Computed values

## silicon vacancy (V_Si) in the vicinity of the Si(001)-HfSiO4 interface, 3.1 Å below the upper HfSiO4/Si(001) interface (interface 1), in the Si
HISS results
remark: one site in one model; shallow levels aren't counted; includes a wider rearrangement of the stack; the defect moves or rebonds away from this site
stable charge across the gap of Si: 0.00 e

## phosphorus substituting for silicon with added hydrogen close to the interface between SiO2 and Si(001), distance from interface 1 into the Si: 2.7 Å
r2SCAN meta-GGA results
remark: one site in one model; shallow levels aren't counted; includes a wider rearrangement of the stack
stable charge across the gap of Si: 0.00 e

## a Si dangling bond (backed by three Si) with As in place of the Si near the interface of HfO2 on Si(001), 0.6 Å into the Si from interface 1, the upper (001) face of Si against HfO2
HISS results
remark: one site in one model; shallow levels aren't counted
stable charge across the gap of Si: 0.00 e

## O_i close to the Si(001)–Al2O3 boundary, 5.2 Å into the amorphous Al2O3 from interface 2, the lower (001) face of Si against Al2O3, bonded to 2 Al + 1 O at charge 0, bonded to 3 Al at charge -2
HSE06 hybrid DFT results
remark: one site in one model; shallow levels aren't counted; its depth differs with its charge
stable charge across the gap of Si: -2 e

## an N dangling bond (backed by two Si) with O in place of the N near the interface of Si2N2O on Si(001), 0.4 Å into the amorphous Si2N2O from interface 1
HSE06 hybrid DFT results
remark: one site in one model; shallow levels aren't counted
stable charge across the gap of Si: 0.00 e

## O interstitial near the interfaces of Hf0.5Zr0.5O2 on SiO2 on Si(001), 0.7 Å into the amorphous SiO2 from interface 2, the first interface of SiO2 with Hf0.5Zr0.5O2, bonded to 1 Hf + 2 Zr at charge 0, bonded to 1 Hf + 2 Si at charge -2
HSE06 hybrid DFT results
remark: one site in one model; shallow levels aren't counted; its depth differs with its charge
stable charge across the gap of Si: -2 e

## near-interface Hf_Si in the Si4O5N2/Si(001) system, 1.7 Å from interface 2 in a-Si4O5N2, coordinated by 1 N and 3 O
HISS results
remark: one site in one model; shallow levels aren't counted
stable charge across the gap of Si: 0.00 e

## near-interface C_Si in the Si3N4/Si(001) system, distance from interface 1 into the Si: 3.8 Å
TASK results
remark: one site in one model; shallow levels aren't counted
stable charge across the gap of Si: 0.00 e